Simulation summary

Co2Ga3Sn in Fmm2 was studied in DFT-r2SCAN (remark: doubtful: the cell and its end members may not have kept one structure), where its CoSn<sub>2</sub>–CoGa<sub>2</sub> mixing energy (I4/mcm endmembers as reference) equals 65.16 meV/atom.